Formula, System, Theory, Remark, Ground-state partial charge on C from Bader analysis [e], "net Bader charge of the core-ionized carbon atom, core-hole charge included [e]", Adsorbate Bader electron gain in the core-hole state (overstates charge transfer), Difference between the highest and lowest initial-state C 1s shifts of like atoms [eV]
"dehydrated a-SiO2 surface carrying free OH groups (1.4 per nm²) alongside strained, exposed Si atoms", "C atom (bonded to H, 2 C and N; one of 2 alike) of intact adsorbed SiH3(NiPr2), coverage 0.69 per nm²", r²SCAN on r²SCAN+rVV10 geometries, "one small patch, and a learned potential made the glass; the surface is metastable, as it has a lower form; at best metastable, as a reacted form is lower", 0.24, -0.78, 0.10, 0.13